Calculated properties

formula & space group & case & functional & remark & net spin on the atom (in its Voronoi cell) [electrons] \\
\hline
diamond cubic silicon & Fd$\bar{3}$m, cubic & complex of substitutional arsenic and the carbon interstitial, charge 0, spin 1/2, about Cs symmetry, nucleus: Si with 1 C at 1.85 Å and 3 Si at 2.35 to 2.44 Å, 1.85 Å from the atom with the most spin & r2SCAN on HSE06 geometries & sensitive to the k-mesh & 0.001 \\